Computed values

crystal & system & theory & remark & E$_{f}$,eff (300 °C, stoichiometric bulk reference) [eV] \\
\hline
Al surface vacancy on CsCl-structured OsAl(100) with Al termination & lowest-energy termination, no surface reconstruction & r²SCAN & not checked against measurements; uses lower magnetic states in which it wasn't relaxed & 1.25 \\